First-principles data

Q: What does DFT (r2SCAN) give for an In atom (bonded to 6 O at 2.05 to 2.43 Å) (the lower in coupling of 2 such) in amorphous phase of InGaZnO4 (3 K/ps quench) (quenched sample no. 4, free of defects) (remark: such values missed their lab check, which had only other elements; a learned potential made the glass; the sign means little, as η is near 1)?
A: The ¹¹⁵In NMR quadrupolar coupling parameter C_Q is -325 MHz and the quadrupolar asymmetry parameter ηQ is 0.95.